Simulation summary

We ran DFT-PBEsol on MnIr2Al3 (P4/mmm) and found that its transverse elastic wave velocity in the polycrystal is 3.222 km s⁻¹ and its Debye temperature derived from elastic moduli is 453.7 K.
When Pd6Cu6InSn2 (C2/m) is calculated with PET-MAD-S 1.6 (machine-learned potential), the transverse elastic wave velocity in the polycrystal is 1.685 km s⁻¹ and the Debye temperature derived from elastic moduli is 231.2 K.
When Hf3ZnO (Cmcm) is calculated with DFT-PBEsol, the transverse elastic wave velocity in the polycrystal is 2.570 km s⁻¹ and the Debye temperature derived from elastic moduli is 339.0 K.
We ran DFT-PBEsol on CoNi2Al2 (R-3m) and found that its transverse elastic wave velocity in the polycrystal is 3.349 km s⁻¹ and its Debye temperature derived from elastic moduli is 491.9 K.
We ran HISS on Nb4CoIr3Pb4 (P-43m) and found that its transverse elastic wave velocity in the polycrystal is 2.353 km s⁻¹ and its Debye temperature derived from elastic moduli is 291.1 K.
When Cs2Ru4As3P (Amm2) is calculated with SevenNet-0 (machine-learned potential), the transverse elastic wave velocity in the polycrystal is 1.652 km s⁻¹ and the Debye temperature derived from elastic moduli is 189.1 K.
When SrPS4 (P-1) is calculated with DFT-PBEsol, the transverse elastic wave velocity in the polycrystal is 1.714 km s⁻¹ and the Debye temperature derived from elastic moduli is 197.7 K.
When Sr4Ca4Si3Ge (I4mm) is calculated with SevenNet-l3i5 (machine-learned potential), the transverse elastic wave velocity in the polycrystal is 2.311 km s⁻¹ and the Debye temperature derived from elastic moduli is 242.7 K.
When CrPdAg2 (P4/mmm) is calculated with hybrid DFT (HSE06), the transverse elastic wave velocity in the polycrystal is 2.079 km s⁻¹ and the Debye temperature derived from elastic moduli is 271.8 K.
When MnPd4 (I4/m) is calculated with DFT-PBEsol (remark: not the ground state), the transverse elastic wave velocity in the polycrystal is 2.300 km s⁻¹ and the Debye temperature derived from elastic moduli is 316.2 K.
We ran SevenNet-l3i5 (machine-learned potential) on HfZr2TiMo2O12 (P1) and found that its transverse elastic wave velocity in the polycrystal is 3.118 km s⁻¹ and its Debye temperature derived from elastic moduli is 462.7 K.
When Hg4ZnCd5S6Te4 (Cm) is calculated with Stillinger-Weber (force field), the transverse elastic wave velocity in the polycrystal is 1.960 km s⁻¹ and the Debye temperature derived from elastic moduli is 215.7 K.
We ran DFT-PBEsol on Mg2CdS2Se (Cmc21) and found that its transverse elastic wave velocity in the polycrystal is 2.183 km s⁻¹ and its Debye temperature derived from elastic moduli is 252.7 K.
When CoPt4Ni (P4/mmm) is calculated with DFT-PBEsol, the transverse elastic wave velocity in the polycrystal is 2.444 km s⁻¹ and the Debye temperature derived from elastic moduli is 341.1 K.
We ran hybrid DFT (HSE06) on Hf4Ti2PdSb (Pm) and found that its transverse elastic wave velocity in the polycrystal is 2.320 km s⁻¹ and its Debye temperature derived from elastic moduli is 286.5 K.
When CoNi3Pt4 (P1) is calculated with EAM (force field), the transverse elastic wave velocity in the polycrystal is 1.831 km s⁻¹ and the Debye temperature derived from elastic moduli is 264.1 K.